First-principles data

NbCrSe2 [P-6m2], -1% biaxial strain in the (10-10) plane / PBEsol (remark: not the ground state) / N(E) within ~0.2 eV of EF: 0.379 states/eV per atom / ⟨vF⟩: 3.573 10⁵ m/s / spin polarisation near the Fermi level: 36.66 % / largest on-site spin moment: 3.400 Bohr magnetons / strain energy per atom: 3.360 meV atom⁻¹ / half-trace of the in-plane stress tensor (compression negative): -2.584 GPa
CrAs [Pnma] / PBE (remark: doubtful) / N(E) within ~0.2 eV of EF: 0.443 states/eV per atom
MgAg₂ [Cmcm, orthorhombic], at 8 GPa / PBE+D3(BJ) / N(E) within ~0.2 eV of EF: 0.303 states/eV per atom
Nb2FePt3 [R-3m], on the lattice of Hf2FePt3 / PBE / N(E) within ~0.2 eV of EF: 1.213 states/eV per atom / spin polarisation near the Fermi level: -10.68 % / largest on-site spin moment: 2.810 Bohr magnetons
MoIr [P3̄m1, trigonal] / optB88-vdW / N(E) within ~0.2 eV of EF: 0.946 states/eV per atom
PbSiBi₂ [P3m1, trigonal] / PBE (remark: doubtful) / N(E) within ~0.2 eV of EF: 0.272 states/eV per atom
HfPdSi₂ [Pmc2₁, orthorhombic] / r2SCAN / N(E) within ~0.2 eV of EF: 0.283 states/eV per atom
W₃Ag [P2/m, monoclinic] / AM05 / N(E) within ~0.2 eV of EF: 0.699 states/eV per atom
Ga₂SbCl [P6̄m2, hexagonal], at 1 GPa / LDA / N(E) within ~0.2 eV of EF: 0.274 states/eV per atom
BaSrCu₂O₄ [Amm2, orthorhombic] / PBE / N(E) within ~0.2 eV of EF: 0.182 states/eV per atom
Zr₂VRu₃Si₃ [Amm2, orthorhombic] / LDA / N(E) within ~0.2 eV of EF: 0.757 states/eV per atom / largest on-site spin moment: 0.000 Bohr magnetons
Cd₃Bi₂ [Pn3̄m, cubic] / r2SCAN (remark: doubtful) / N(E) within ~0.2 eV of EF: 0.332 states/eV per atom